Calculated properties

formula, space group, case, theory, density of states within about 0.4 eV of the Fermi energy [states/eV per atom], strain-induced change in total energy [meV per atom], uniaxial stress σ (positive in tension) [GPa]
trigonal Nb1 S7 Se1 W3, No. 156, uniaxial strain ∥ [1-100]: +1%, GFN1-xTB (tight binding), 0.265, 0.896, 1.618